First-principles data

At the DFT (r2SCAN) level, a nearest-neighbor Liᵢ–B_Ga pair in wurtzite GaN (No. 186) (charge +1, Cs symmetry, atom: the defect's Li, with 5 N, 1 B and 5 Ga as neighbours) shows a largest wavenumber from the one-atom partial Hessian (rest of the lattice frozen) of 639 1/cm, a single-atom vibrational frequency along the axis of intermediate stiffness with all other atoms frozen of 553 1/cm and a lowest principal Einstein frequency of the atom with the rest of the lattice held fixed of 434 1/cm.
According to DFT (r2SCAN), B on Si's site next to B on Si's site in 3C-SiC (F-43m) (3C polytype, charge 0, Cs symmetry, atom: the defect's B with the longer distance to its nearest C, with 3 C as neighbours) has a largest wavenumber from the one-atom partial Hessian (rest of the lattice frozen) of 745 1/cm, a single-atom vibrational frequency along the axis of intermediate stiffness with all other atoms frozen of 741 1/cm and a lowest principal Einstein frequency of the atom with the rest of the lattice held fixed of 586 1/cm.
At the DFT (r2SCAN) level, a nearest-neighbor C_As–As_B pair in zinc-blende BAs (charge -1, C3v symmetry, atom: the defect's C, with 3 B and 1 As as neighbours) (remark: the cell may be too small; may depend on the cell's size and k-points) shows a largest wavenumber from the one-atom partial Hessian (rest of the lattice frozen) of 704 1/cm, a single-atom vibrational frequency along the axis of intermediate stiffness with all other atoms frozen of 704 1/cm and a lowest principal Einstein frequency of the atom with the rest of the lattice held fixed of 439 1/cm.
According to DFT (r2SCAN), a nearest-neighbor V_N–Si_Al pair in w-AlN (charge +1, Cs symmetry, atom: the defect's Si, with 3 N as neighbours) has a largest wavenumber from the one-atom partial Hessian (rest of the lattice frozen) of 468 1/cm, a single-atom vibrational frequency along the axis of intermediate stiffness with all other atoms frozen of 465 1/cm and a lowest principal Einstein frequency of the atom with the rest of the lattice held fixed of 401 1/cm.
At the RPBE at r2SCAN's lattice level, a nearest-neighbor V_C–N_C pair in cubic diamond (C) (charge -1, C3v symmetry, atom: the defect's N, with 3 C as neighbours) shows a largest wavenumber from the one-atom partial Hessian (rest of the lattice frozen) of 926 1/cm.
According to DFT (r2SCAN), a nearest-neighbor C_P–C_P pair in zinc-blende InP (charge +2, Cs symmetry, atom: the other of the defect's two C, with 1 C and 1 In as neighbours) has a largest wavenumber from the one-atom partial Hessian (rest of the lattice frozen) of 1342 1/cm, a single-atom vibrational frequency along the axis of intermediate stiffness with all other atoms frozen of 231 1/cm and a lowest principal Einstein frequency of the atom with the rest of the lattice held fixed of 197 1/cm.
At the DFT (r2SCAN) level, N on As's site next to a vacancy of Ga in zinc-blende GaAs (F-43m) (charge -3, C3v symmetry, atom: the defect's N, with 3 Ga as neighbours) shows a largest wavenumber from the one-atom partial Hessian (rest of the lattice frozen) of 596 1/cm, a single-atom vibrational frequency along the axis of intermediate stiffness with all other atoms frozen of 595 1/cm and a lowest principal Einstein frequency of the atom with the rest of the lattice held fixed of 253 1/cm.
According to DFT (r2SCAN), a nearest-neighbor V_O–Si_In pair in bixbyite In₂O₃ (charge +3, C1 symmetry, atom: the defect's Si, with 4 O as neighbours) has a largest wavenumber from the one-atom partial Hessian (rest of the lattice frozen) of 623 1/cm, a single-atom vibrational frequency along the axis of intermediate stiffness with all other atoms frozen of 597 1/cm and a lowest principal Einstein frequency of the atom with the rest of the lattice held fixed of 511 1/cm.
According to DFT (r2SCAN), a nearest-neighbor N_O–C_O pair in ferroelectric orthorhombic HfO₂ (charge +3, at a 3-fold site of O, C1 symmetry, atom: the defect's N, with 1 C and 3 Hf as neighbours) (remark: the structure may be metastable in r2SCAN) has a largest wavenumber from the one-atom partial Hessian (rest of the lattice frozen) of 1086 1/cm, a single-atom vibrational frequency along the axis of intermediate stiffness with all other atoms frozen of 699 1/cm and a lowest principal Einstein frequency of the atom with the rest of the lattice held fixed of 343 1/cm.
At the DFT (r2SCAN) level, a nearest-neighbor Na_Zn–Cu_Zn pair in wurtzite ZnO (charge 0, Cs symmetry, atom: the defect's Na, with 4 O as neighbours) shows a largest wavenumber from the one-atom partial Hessian (rest of the lattice frozen) of 286 1/cm, a single-atom vibrational frequency along the axis of intermediate stiffness with all other atoms frozen of 279 1/cm and a lowest principal Einstein frequency of the atom with the rest of the lattice held fixed of 266 1/cm.
According to PBEsol at r2SCAN's lattice, Al on Si's site next to P on Si's site in Si2N2O (Cmc21) (charge 0, C1 symmetry, atom: the defect's P, with 1 O and 3 N as neighbours) has a largest wavenumber from the one-atom partial Hessian (rest of the lattice frozen) of 734 1/cm.
According to RPBE, Fᵢ in diamond-cubic Ge (No. 227) (at the measured lattice, charge -1, Td symmetry, atom: the defect's F, with 10 Ge as neighbours) (remark: the cell may be too small; may depend on the cell's size and k-points) has a largest wavenumber from the one-atom partial Hessian (rest of the lattice frozen) of 204 1/cm.
According to DFT (r2SCAN), N on O's site next to a vacancy of O in rutile GeO2 (P42/mnm) (charge -1, C1 symmetry, atom: the defect's N, with 3 Ge as neighbours) has a largest wavenumber from the one-atom partial Hessian (rest of the lattice frozen) of 914 1/cm, a single-atom vibrational frequency along the axis of intermediate stiffness with all other atoms frozen of 780 1/cm and a lowest principal Einstein frequency of the atom with the rest of the lattice held fixed of 357 1/cm.
At the DFT (r2SCAN) level, a nearest-neighbor C_N–Be_B pair in BN (No. 216) (charge -1, C3v symmetry, atom: the defect's C, with 3 B and 1 Be as neighbours) shows a largest wavenumber from the one-atom partial Hessian (rest of the lattice frozen) of 992 1/cm, a single-atom vibrational frequency along the axis of intermediate stiffness with all other atoms frozen of 981 1/cm and a lowest principal Einstein frequency of the atom with the rest of the lattice held fixed of 803 1/cm.
At the DFT (r2SCAN) level, a nearest-neighbor N_O–N_O pair in rutile SnO₂ (No. 136) (charge -1, Cs but nearly C2h symmetry, atom: the defect's N with the longer distance to its nearest Sn, with 3 Sn as neighbours) shows a largest wavenumber from the one-atom partial Hessian (rest of the lattice frozen) of 744 1/cm, a single-atom vibrational frequency along the axis of intermediate stiffness with all other atoms frozen of 588 1/cm and a lowest principal Einstein frequency of the atom with the rest of the lattice held fixed of 296 1/cm.
At the DFT (r2SCAN) level, S_O in ordered Hf₀.₅Zr₀.₅O₂ (No. 7) (polar orthorhombic phase, Hf and Zr in alternate (001) planes, charge 0, at a 3-fold site of O, C1 symmetry, atom: the defect's S, with 2 Hf, 2 Zr and 5 O as neighbours) shows a largest wavenumber from the one-atom partial Hessian (rest of the lattice frozen) of 510 1/cm, a single-atom vibrational frequency along the axis of intermediate stiffness with all other atoms frozen of 372 1/cm and a lowest principal Einstein frequency of the atom with the rest of the lattice held fixed of 227 1/cm.
According to DFT (r2SCAN), a nearest-neighbor Cl_Se–Cl_Se pair in 2H-WSe₂ (2H polytype, at the measured lattice, charge 0, D3h symmetry, atom: the other of the defect's two Cl, with 3 W as neighbours) (remark: the structure may be metastable in r2SCAN) has a largest wavenumber from the one-atom partial Hessian (rest of the lattice frozen) of 241 1/cm, a single-atom vibrational frequency along the axis of intermediate stiffness with all other atoms frozen of 208 1/cm and a lowest principal Einstein frequency of the atom with the rest of the lattice held fixed of 207 1/cm.
According to DFT (r2SCAN), a nearest-neighbor V_As–Be_Al pair in zinc-blende AlAs (No. 216) (charge +2, C3v symmetry, atom: the defect's Be, with 3 As as neighbours) has a largest wavenumber from the one-atom partial Hessian (rest of the lattice frozen) of 537 1/cm, a single-atom vibrational frequency along the axis of intermediate stiffness with all other atoms frozen of 537 1/cm and a lowest principal Einstein frequency of the atom with the rest of the lattice held fixed of 306 1/cm.
According to PBEsol at r2SCAN's lattice, a nearest-neighbor Te_Si–S_Si pair in diamond cubic Si (No. 227) (charge 0, C3v symmetry, atom: the defect's S, with 3 Si as neighbours) has a highest single-atom vibrational wavenumber in a 64-site cell with one k-point and all other atoms frozen of 266 1/cm.
According to DFT (r2SCAN), a nearest-neighbor Zr_Al–N_O pair in α-Al₂O₃ (charge 0, C1 symmetry, atom: the defect's N, with 3 Al and 1 Zr as neighbours) has a largest wavenumber from the one-atom partial Hessian (rest of the lattice frozen) of 901 1/cm, a single-atom vibrational frequency along the axis of intermediate stiffness with all other atoms frozen of 738 1/cm and a lowest principal Einstein frequency of the atom with the rest of the lattice held fixed of 529 1/cm.
At the DFT (r2SCAN) level, a nearest-neighbor Hᵢ–Cl_Se pair in cubic ZnSe (charge 0, C2v symmetry, atom: the defect's H, with 2 Zn as neighbours) shows a largest wavenumber from the one-atom partial Hessian (rest of the lattice frozen) of 1617 1/cm, a single-atom vibrational frequency along the axis of intermediate stiffness with all other atoms frozen of 786 1/cm and a lowest principal Einstein frequency of the atom with the rest of the lattice held fixed of 611 1/cm.
At the DFT (r2SCAN) level, a nearest-neighbor Na_Mg–B_Mg pair in rock-salt MgO (charge -1, Cs symmetry, atom: the defect's Na, with 6 O and 1 B as neighbours) shows a largest wavenumber from the one-atom partial Hessian (rest of the lattice frozen) of 391 1/cm, a single-atom vibrational frequency along the axis of intermediate stiffness with all other atoms frozen of 355 1/cm and a lowest principal Einstein frequency of the atom with the rest of the lattice held fixed of 319 1/cm.
At the DFT (r2SCAN) level, a nearest-neighbor Sr_Zr–N_O pair in monoclinic ZrO₂ (No. 14) (charge -1, at a 3-fold site of O, C1 symmetry, atom: the defect's N, with 1 O, 3 Zr and 1 Sr as neighbours) shows a largest wavenumber from the one-atom partial Hessian (rest of the lattice frozen) of 738 1/cm, a single-atom vibrational frequency along the axis of intermediate stiffness with all other atoms frozen of 562 1/cm and a lowest principal Einstein frequency of the atom with the rest of the lattice held fixed of 334 1/cm.
According to DFT (r2SCAN), a nearest-neighbor Si_Y–F_O pair in C-type Y₂O₃ (charge 0, C1 symmetry, atom: the defect's Si, with 3 O and 3 Y as neighbours) has a largest wavenumber from the one-atom partial Hessian (rest of the lattice frozen) of 545 1/cm, a single-atom vibrational frequency along the axis of intermediate stiffness with all other atoms frozen of 524 1/cm and a lowest principal Einstein frequency of the atom with the rest of the lattice held fixed of 462 1/cm.
At the DFT (r2SCAN) level, a nearest-neighbor P_Si–P_Ge pair in zinc-blende Si₀.₅Ge₀.₅ (an ordered alloy, charge 0, C3v symmetry, atom: the defect's P nearest to Si, with 3 Si as neighbours) shows a largest wavenumber from the one-atom partial Hessian (rest of the lattice frozen) of 365 1/cm, a single-atom vibrational frequency along the axis of intermediate stiffness with all other atoms frozen of 365 1/cm and a lowest principal Einstein frequency of the atom with the rest of the lattice held fixed of 175 1/cm.
At the DFT (r2SCAN) level, interstitial H next to interstitial H in CuAu-I ordered InGaAs2 (P-4m2) (In and Ga in alternate (001) planes (the real alloy is mostly random), charge 0, Cs symmetry, atom: one of the defect's two H, with 1 H as neighbours) shows a largest wavenumber from the one-atom partial Hessian (rest of the lattice frozen) of 3001 1/cm, a single-atom vibrational frequency along the axis of intermediate stiffness with all other atoms frozen of 440 1/cm and a lowest principal Einstein frequency of the atom with the rest of the lattice held fixed of 426 1/cm.
At the DFT (r2SCAN) level, a nearest-neighbor Fᵢ–O_F pair in CaF₂ (No. 225) (charge -1, C3v symmetry, atom: the defect's F, with 1 O, 4 Ca and 7 F as neighbours) shows a largest wavenumber from the one-atom partial Hessian (rest of the lattice frozen) of 292 1/cm, a single-atom vibrational frequency along the axis of intermediate stiffness with all other atoms frozen of 291 1/cm and a lowest principal Einstein frequency of the atom with the rest of the lattice held fixed of 288 1/cm.
At the DFT (r2SCAN) level, a nearest-neighbor Si_La–N_O pair in hexagonal La₂O₃ (charge -2, at a 6-fold site of O, C1 but nearly Cs symmetry, atom: the defect's Si, with 2 O, 1 N and 4 La as neighbours) shows a largest wavenumber from the one-atom partial Hessian (rest of the lattice frozen) of 444 1/cm, a single-atom vibrational frequency along the axis of intermediate stiffness with all other atoms frozen of 431 1/cm and a lowest principal Einstein frequency of the atom with the rest of the lattice held fixed of 408 1/cm.
According to PBEsol at r2SCAN's lattice, a nearest-neighbor V_O–F_O pair in zircon-type HfSiO₄ (charge -1, Cs symmetry, atom: the defect's F, with 2 Hf, 1 O and 1 Si as neighbours) has a largest wavenumber from the one-atom partial Hessian (rest of the lattice frozen) of 428 1/cm.